DFT results

Crystal & Functional & Remark & ΔE_seg (reference: most stable solute site in bulk W, negative = segregation favored) [eV] \\
\hline
intergranular diffusion of nitrogen along the Σ3(112)[1-10] symmetrical tilt boundary of bcc tungsten & DFT (PBEsol) & the same calculation in r2SCAN missed its lab check & -1.81 \\